| Compound | System | Method | Remark | Result |
|---|---|---|---|---|
| Cu (111), bare | reaction HfCp(NMe2)3 → C11H22HfN3* + H* (by C-H scission; HfCp(NMe2)3 = (cyclopentadienyl)tris(dimethylamido)hafnium) at a full inhibitor layer of isopropanol (bound by iPrOH → C3H7O* + ½ H2; 3.4 per nm²), 1.48 nm² periodic slab model | optB88-vdW//r2SCAN+rVV10 | not checked against measurements; a product has no bond to the surface, and might desorb; the inhibitors move aside, over an unknown barrier | energy change of reaction from isolated reactants to adsorbed products 0.27 eV |
| bare Ru(0001) | reaction HfCl4 → HfCl3* + Cl* at a full inhibitor layer of 1-octanethiol (bound by OctSH → C8H17S* + ½ H2; 5.7 per nm²), less one molecule per cell,, 1.57 nm² cell | r2SCAN+rVV10 | the reference layer relaxed to a lower form | reacting Hf-Cl distance at the transition state 3.73 angstrom; reacting Hf-Ru distance at the transition state 3.41 angstrom; reacting Cl-Ru distance at the transition state 2.38 angstrom |
| amine-functionalized monoclinic HfO$_2$(001) bearing 3.8 bridging NH$_2$ and 3.8 bridging OH groups per square nanometer | reaction Ru(EtCp)2 → Ru(EtCp)* + EtCp* (Ru(EtCp)2 = bis(ethylcyclopentadienyl)ruthenium), 1.06 nm² periodic slab model | ωB97M-V//r2SCAN+rVV10 | r2SCAN+rVV10 missed its lab check on barriers; a lower path may exist; crowded by its periodic images; the slab has a lower form | activation barrier from the adsorbed state 3.43 eV; transition-state energy relative to the separated reactants 2.33 eV |
| a-SiO$_2$ with an OH site density of 4.1 sites/nm² | H2O adsorbed on a full inhibitor layer of octylphosphonic acid (bound by OctPO3H2 + OH* → PC8H18O3* + H2O; 4.1 per nm²), 1.45 nm² periodic slab model | r2SCAN+rVV10 | one patch of a glass that a learned potential made; the reference surface relaxed to a lower form; the slab has a lower form | dipole moment change per cell upon adsorption (positive end outward = positive) -0.02 e Å; zero-point vibrational energy correction to E$_{ads}$ 0.13 eV; harmonic adsorption entropy at 250 °C and 1 bar -171 J/(mol K) |